With r²SCAN+rVV10, we obtain for the ligand transfer F* + TiCl4 → Cl* + TiFCl3, which hands Cl to a top Zn atom (originally bonded to 4 F and 1 O) on surface-fluorinated wurtzite ZnO(10-10), θ(F) = 11.9 nm⁻² (in-plane supercell area: 1.34 nm2) (remark: a ligand has nearly transferred in the adsorbed state; the surface is metastable, as it has a lower form) a zero-point energy correction to the pre-reaction adsorption energy of 0.06 eV.